When H2O adsorbed on a full inhibitor layer of 2,2,6,6-tetramethyl-3,5-heptanedione (enol) (bound by Hthd + OH* → C11H19O2* + H2O; 1.7 per nm²) on amorphous HfO2 with 6.7 OH per nm² (1.19 nm² cell, gas at 10 Pa) is calculated with transition-state theory on optB88-vdW//r2SCAN+rVV10 (remark: r2SCAN+rVV10 missed its lab check on layers' densities and losses; one patch of a glass that a learned potential made), the base-10 logarithm of the equilibrium fractional coverage of the intact adsorbate at 250 °C, without reactions is -2.3.